Calculated properties

first-order saddle point on the gas-phase ligand-exchange pathway from MoO2Br2 + AlH3 to MoH(O)2Br + AlH2Br, on the singlet surface / ωB97X-D3(BJ) / d(Mo–Br) of the breaking bond: 2.51 Å / Mayer bond order of the scissile molybdenum–bromine bond: 1.00 / d(Al–H) of the breaking bond: 2.29 Å / Mayer bond order of the scissile aluminum–hydrogen bond: 0.08 / distance between the Mo and H atoms of the bond being made: 1.69 Å / Mayer bond order (MBO) of the Mo–H bond being formed: 0.82